Simulation summary

H-terminated Si(100)-(2×1) (initially one H per dimer atom) with 1.7 H atoms per nm² replaced by Br, recoil ejection of SiBr from the surface, 19.06 eV of recoil energy imparted along the outward normal to the entire SiBr moiety, attached via 3 Si–Si bonds with its Si lying 2.08 Å beneath the topmost atom, 1.18 nm² simulation cell, 0 K, single run / r²SCAN molecular dynamics / gain in potential energy (at 9.02 fs): 0.93 eV / gain in potential energy (at 18.4 fs): 2.66 eV / gain in potential energy (at 28.02 fs): 4.39 eV / gain in potential energy (at 37.97 fs): 5.57 eV / gain in potential energy (at 50.03 fs): 6.61 eV / gain in potential energy (at 60.82 fs): 7.48 eV
Si2N2O in Cmc21, Mn on Si's site, charge -1, spin 2, about C1 symmetry, nucleus: O with 1 Si at 1.60 Å and 1 Mn at 1.81 Å, 1.81 Å from the atom with the most spin / r²SCAN on HSE06 geometries / quadrupole coupling eQVzz/h of ¹⁷O: -3.30 MHz / net spin on the atom (in its Voronoi cell): 0.087 electrons
amorphous gallium-zinc oxide (5:1 Ga:Zn), O atom (bonded to 3 Ga; 2.76 Å from the defect) at an O vacancy with one H 2.8 Å away (charge -1; as H on metal; the missing O was bonded to 3 Ga; the metals nearest to the vacant site are Ga at 1.5 Å, Ga at 1.6 Å, Ga at 2.3 Å, Ga at 2.9 Å and Ga at 3.1 Å) / r²SCAN (remark: not checked against measurements; a learned potential made the glass; metals trap two of the electrons; without the cell's charged background, about 0.2 eV higher per unit of positive charge; with the core hole its sign may differ) / initial-state O 1s binding-energy shift (relative to its element's mean in the defect-free film): -0.17 eV / initial-state O 1s binding-energy shift (relative to the same atom without the defect): 0.00 eV
SiC in #216, tensile axis ∥ [221], all other σ_ij = 0 / PBEsol (remark: the same calculation in r2SCAN missed its lab check) / ideal tensile strength (first peak of the true stress): 49.2 GPa
amorphous indium-zinc oxide (1:1 In:Zn), O vacancy holding one H (charge 0; with one electron trapped on metals) / HSE06 on r²SCAN geometries (remark: not checked against measurements; a learned potential made the glass; such forms are almost never the stable ones; some sites may ionize in a larger cell; some sites have a separate and much higher structure than the next lower charge's) / standard deviation of the whole ESR pattern from In, Ga and H hyperfine splittings (mean over 6 sites): 311.0 mT / standard deviation of the whole ESR pattern from In, Ga and H hyperfine splittings (lowest of 6 sites): 5.1 mT / standard deviation of the whole ESR pattern from In, Ga and H hyperfine splittings (highest of 6 sites): 769.5 mT / scatter (1σ) of the standard deviation of the whole ESR pattern from In, Ga and H hyperfine splittings (over 6 sites): 252.1 mT
α-cristobalite SiO2 (101) with silanol number α_OH = 4.9 nm⁻² (single silanols), O atom (in CrHO3; bonded to Cr; one of 2 alike) of the adsorbed product of the step O-CrO2Cl* + H2O → O-CrO2(OH)* + HCl (earlier: CrO2Cl2 binds at O-H and loses Cl as HCl), adsorbate coverage of 0.61 per nm² / r²SCAN on r²SCAN+rVV10 geometries (remark: the product may have lower forms; less sure, as electrons probably drifted into a level that the hole pulls down) / Bader charge of O (with the core hole, counting its charge): -0.41 e / adsorbate's gain of Bader electrons with the core hole (which overstates the charge transfer): 0.34
the reaction WBr5* + B* → WBr4* + BBr* on W(110) / RPBE//rev-vdW-DF2 (remark: close to its periodic image, so may depend on the cell's size; the path's real top is probably higher; only an estimate, as no saddle converged; further bonds break past the saddle) / activation barrier from the separately adsorbed reactants: 0.48 eV
gas-phase oxidative-addition pathway from RhCl3 + CH3CH2I to Rh(C2H5)Cl3I / ωB97X-D3(BJ) / C-I distance (reacting bond in the second reactant): 2.13 Å / C-I Mayer bond order (reacting bond in the second reactant): 1.03 / Hirshfeld charge on the C at the reaction site in the second reactant: -0.08 e
amorphous In-Ga-Zn oxide (In:Ga:Zn = 3:1:2), In atom (bonded to 5 O; 3.77 Å from the defect) at interstitial H (charge +1; as a hydroxyl; nearest metals Zn at 2.5 Å, In at 2.5 Å, In at 2.8 Å, In at 2.9 Å and Ga at 2.9 Å) / r²SCAN (remark: such values missed their lab check, which had only other elements; a learned potential made the glass) / quadrupole coupling C_Q of ¹¹⁵In: 129 MHz / field-gradient asymmetry η: 0.56
reconstructed amorphous Si3N4 with NH2 and NH, plus 6.9 HCl per nm², recoil ejection of SiCl2 from the surface, outward normal recoil of the entire SiCl2 group, E = 28.07 eV (2 Si-N bonds to the substrate, Si depth 4.09 Å from the topmost atom), 1.16 nm² lateral cell, 0 K, 1 trajectory, ejected fragment = kicked atoms + ligands carried along − any that split off / r²SCAN molecular dynamics (remark: a learned potential made the glass) / rise of the departing fragment (at 7.3 fs): 0.53 Å / rise of the departing fragment (at 14.65 fs): 1.04 Å / rise of the departing fragment (at 22.08 fs): 1.51 Å / rise of the departing fragment (at 31.04 fs): 2.03 Å / rise of the departing fragment (at 40.45 fs): 2.54 Å / rise of the departing fragment (at 50.54 fs): 3.05 Å
gas-phase reaction Ru(cymene) + C6H5OH → RuH(OC6H5)(cymene), second reactant: a molecular model of a phenolic hydroxyl; surface modeled: an oxidised carbon mask, or a resist; cymene: p-cymene / ωB97M-V//ωB97X-D3(BJ) (ωB97X-V for some structures) (remark: not checked against measurements; another of the model's groups binds in the highest saddle, which may lie too low) / activation enthalpy at 298 K (from separated reactants, triplet path): 5.9 kJ/mol
Ta2Si in #140, self-supporting film (orientation (110), thickness 1.6 nm), 15 atomic layers thick, Ta surface and Si subsurface layers on each side, 0.75 Å apart before relaxation / r²SCAN (remark: this method missed its lab check on elements' work functions) / work function: 4.03 eV
GaN in #186, Li substituting for Ga at an a-type threading edge dislocation (TED), Burgers vector 1/3⟨11-20⟩, line along [0001], glide plane (1-100), core structure: 5/7 ring, one defect per 10.4 Å of line / HSE06 on r²SCAN geometries (remark: not checked against measurements) / most stable charge state (at the core, Fermi level 51% of the way up the gap): 0.00 e / most stable charge state (in the bulk, Fermi level 51% of the way up the gap): -2 e / transition level above the bulk valence band (0/-2, at the core): 2.64 eV / transition level above the bulk valence band (+1/0, in the bulk): 0.03 eV / transition level above the bulk valence band (0/-1, in the bulk): 0.41 eV / transition level above the bulk valence band (-1/-2, in the bulk): 1.19 eV
InGaZnO4 in #10, (Sn_Ga–Zn_Ga) defect complex, Ga and Zn ordered in rows, charge +1, spin 1/2, about C1 symmetry, nucleus: Sn with 5 O at 1.97 to 2.06 Å, part of the defect, 4.03 Å from the atom with the most spin / DD-PBE0 on HSE06 geometries (remark: the isotropic part lacks core polarization) / isotropic ¹¹⁹Sn hyperfine coupling a: 19.4 MHz / axial ¹¹⁹Sn hyperfine coupling b (A∥ = a + 2b): -0.49 MHz
amorphous mixed oxide of indium, gallium and zinc in the atomic proportions 3:2:1, O atom (bonded to 3 In and 1 Ga; 2.84 Å from the defect) at an O vacancy holding two H (charge +2; as one H on metal and a hydroxyl; the missing O was bonded to 3 In and 1 Ga; nearest metals In at 2.1 Å, In at 2.2 Å, Ga at 2.4 Å, In at 2.4 Å and Ga at 3.7 Å) / r²SCAN (remark: not checked against measurements; a learned potential made the glass; without the cell's charged background, about 0.2 eV higher per unit of positive charge; with the core hole its sign may differ) / initial-state O 1s binding-energy shift (relative to its element's mean in the defect-free film): 0.45 eV / initial-state O 1s binding-energy shift (relative to the same atom without the defect): 0.28 eV
hydroxylated monoclinic ZrO2(-111) surface (4.5 bridging OH/nm²), surface Zr atom (bonded to 6 O, and to F of the adsorbate; 1.5 Å below the adsorbate-free surface's top heavy atom; one of 2 alike) beside intact adsorbed WF6, adsorbate coverage of 0.75 per nm² / PBEsol ΔSCF on r²SCAN+rVV10 geometries (remark: its lab check passed, but had no case like this; its calibration, in a metal, may not carry over; a bond of the surface opens; less sure for a transition metal in a compound) / core-level Zr 3d5/2 binding energy (from the vacuum level of the adsorbate-free surface, calibrated to one measured line): 185.99 eV